Calculations on GaAs1−xSbx (x = 0.6875)/AlAs1−xSbx (x = 0.5625) (substrate: InP(001)) with HSE06+SOC yield a conduction band lineup (AlAs0.4375Sb0.5625 measured from GaAs0.3125Sb0.6875) of 0.250 eV, a valence band lineup (GaAs0.3125Sb0.6875 measured from AlAs0.4375Sb0.5625) of 0.578 eV, a theoretical bandgap of GaAs0.3125Sb0.6875 of 0.652 eV and a theoretical bandgap of AlAs0.4375Sb0.5625 of 1.48 eV.